Calculated properties

1. HfZrO4 (space group P-1), interstitial Zn, an ordered alloy, in the growth that favours it most, with chemical potentials relative to the elements of 0 eV for Zn: r²SCAN with HSE06 band edges (remark: a lower state may be missing; not checked against measurements) formation energy in the +2 charge state with the Fermi level at the valence band maximum -3.73 eV, formation energy in the +1 charge state with the Fermi level at the valence band maximum 0.73 eV, formation energy in the 0 charge state with the Fermi level at the valence band maximum 4.57 eV, defect formation enthalpy with the Fermi energy at midgap 1.65 eV
2. cubic SrTiO3 (space group Pm-3m), Na on Ti's site, in the growth that favours it most, with chemical potentials relative to the elements of -1.91 eV for Na and -8.87 eV for Ti: r²SCAN with HSE06 band edges + a polaron self-interaction correction (remark: not checked against measurements) formation energy in the -2 charge state with the Fermi level at the valence band maximum 5.79 eV